Calculated properties

When ZrPdAuPb [F-43m, no. 216] is calculated with DFT (PBEsol), the lowest optical phonon at the zone centre (negative if imaginary) is 83.22 cm⁻¹.

When ordered Mg0.75Zn0.25O [Pmmm, no. 47] (+1% biaxial strain in the (100) plane) is calculated with DFT (PBEsol), the lowest optical phonon at the zone centre (negative if imaginary) is 145.6 cm⁻¹, the mean electronic relative permittivity is 3.656 and the long-wavelength refractive index (mean over directions) is 1.912.

When Ta2NbPO10 [Cm, no. 8] is calculated with PET-OMat-S (machine-learned potential), the lowest optical phonon at the zone centre (negative if imaginary) is 66.01 cm⁻¹.

We ran GFN1-xTB (tight binding) on Nb8Re [I4/mmm, no. 139] and found that its lowest optical phonon at the zone centre (negative if imaginary) is 69.31 cm⁻¹.

When CoRh4Ni2Cu [P4mm, no. 99] is calculated with PET-OMat-S (machine-learned potential), the lowest optical phonon at the zone centre (negative if imaginary) is 70.54 cm⁻¹.

We ran PET-OMat-S (machine-learned potential) on K2WCl4I2 [I4/mmm, no. 139] and found that its lowest optical phonon at the zone centre (negative if imaginary) is -50.00 cm⁻¹.

When Mg3Ga2O6 [R3m, no. 160] is calculated with SevenNet-l3i5 (machine-learned potential), the lowest optical phonon at the zone centre (negative if imaginary) is 62.98 cm⁻¹.

We ran rVV10 on C18H12N6NiS4 [P-1, no. 2] (at 3 GPa) (remark: doubtful: the cell isn't fully relaxed) and found that its lowest optical phonon at the zone centre (negative if imaginary) is 51.88 cm⁻¹.

When RbGaAsH [P63mc, no. 186] is calculated with MACE-MPA-0+D3(BJ) (machine-learned potential), the lowest optical phonon at the zone centre (negative if imaginary) is 46.55 cm⁻¹.

When Sc2Pt6B [Fm-3m, no. 225] is calculated with DFT (PBEsol), the lowest optical phonon at the zone centre (negative if imaginary) is 77.98 cm⁻¹.

When ScPt6Cd [P4/mmm, no. 123] is calculated with DFT (PBEsol), the lowest optical phonon at the zone centre (negative if imaginary) is 82.23 cm⁻¹.

When DyLi2Pb [Fm-3m, no. 225] is calculated with MACE-MPA-0 (machine-learned potential), the lowest optical phonon at the zone centre (negative if imaginary) is 94.03 cm⁻¹.

When Tl2PdSe2 [Immm, no. 71] is calculated with PET-OMAD-S (machine-learned potential), the lowest optical phonon at the zone centre (negative if imaginary) is 21.94 cm⁻¹.

We ran MACE-MPA-0 (machine-learned potential) on Zr7W6O30 [P3, no. 143] (on the lattice of Ti7W6O30) and found that its lowest optical phonon at the zone centre (negative if imaginary) is 38.94 cm⁻¹.

We ran DFT (PBEsol) on Co2Cu5Al [R-3m, no. 166] and found that its lowest optical phonon at the zone centre (negative if imaginary) is 49.34 cm⁻¹.

We ran PET-OMat-S (machine-learned potential) on ordered Sc2GeTe0.25Se0.75 [R-3m, no. 166] and found that its lowest optical phonon at the zone centre (negative if imaginary) is 85.54 cm⁻¹.

We ran SevenNet-0 (machine-learned potential) on Y2AuPt3 [P4mm, no. 99] and found that its lowest optical phonon at the zone centre (negative if imaginary) is 35.03 cm⁻¹.

When ZnHg2STe2 [P3m1, no. 156] is calculated with PET-MAD-S 1.6 (machine-learned potential), the lowest optical phonon at the zone centre (negative if imaginary) is 18.39 cm⁻¹.

When Ca2Pd3AgSn4 [P-4m2, no. 115] is calculated with MACE-MPA-0 (machine-learned potential), the lowest optical phonon at the zone centre (negative if imaginary) is 27.79 cm⁻¹.

When Ti6RuPd [Pm-3, no. 200] is calculated with HSE06 hybrid DFT, the lowest optical phonon at the zone centre (negative if imaginary) is -88.24 cm⁻¹.

We ran DFT (PBEsol) on Sr2CN2Cl2 [P-3m1, no. 164] and found that its lowest optical phonon at the zone centre (negative if imaginary) is 21.60 cm⁻¹.

We ran MACE-MPA-0 (machine-learned potential) on Mn2Pd5Si [Pbam, no. 55] (remark: not the ground state) and found that its lowest optical phonon at the zone centre (negative if imaginary) is 57.90 cm⁻¹.

When LuCrB4 [Cmmm, no. 65] is calculated with PET-OMat-S (machine-learned potential), the lowest optical phonon at the zone centre (negative if imaginary) is 140.0 cm⁻¹.

We ran DFT (PBEsol) on Y2Co3RuGe4 [P-4m2] and found that its lowest optical phonon at the zone centre (negative if imaginary) is 86.59 cm⁻¹.

We ran rVV10 on C9H8INO2S [P-1, no. 2] (at 6 GPa) (remark: doubtful: the cell isn't fully relaxed) and found that its lowest optical phonon at the zone centre (negative if imaginary) is 59.85 cm⁻¹.

When Ge5SSe3Te [I4mm] is calculated with MACE-MPA-0 (machine-learned potential), the lowest optical phonon at the zone centre (negative if imaginary) is -99.38 cm⁻¹.

When Cs2PbClI3 [Immm, no. 71] is calculated with DFT (PBEsol), the lowest optical phonon at the zone centre (negative if imaginary) is -27.60 cm⁻¹.

We ran PET-OMat-S (machine-learned potential) on ordered Na0.5Li0.5NbTe2 [P-3m1, no. 164] and found that its lowest optical phonon at the zone centre (negative if imaginary) is 28.85 cm⁻¹.

When Hf4TiNbN6 [P3m1, no. 156] is calculated with PET-OMat-S (machine-learned potential), the lowest optical phonon at the zone centre (negative if imaginary) is 70.13 cm⁻¹.

We ran DFT (PBEsol) on Nb5Cu2 [I4/mmm, no. 139] and found that its lowest optical phonon at the zone centre (negative if imaginary) is 67.37 cm⁻¹.

We ran HSE06 hybrid DFT on YIr3Si2 [P6/mmm, no. 191] and found that its lowest optical phonon at the zone centre (negative if imaginary) is 57.97 cm⁻¹.

We ran AM05 on AlB2-type hafnium diboride (+1% uniaxial strain along [0001]) and found that its lowest optical phonon at the zone centre (negative if imaginary) is 451.6 cm⁻¹.